{"formula": "a-SiO2 surface at a coverage of 4.1 OH/nm²", "case": "band of the bend of OH bonded to Si (mixed with the motion of the slab's own bonds; Si-O stretch of OH bonded to Si; the 2nd highest in wavenumber of 3 such; one mode per cell) at the reacting site before the step O-H* + SiMe3(NMe2) → O-SiMe2(NMe2)* + CH4, cell area 1.5 nm²", "xc": "r2SCAN+rVV10", "remark": "not checked against measurements; one small patch, and a learned potential made the glass; less sure, as it couples to atoms that were held", "out-of-plane IR intensity per cell [km/mol]": 62}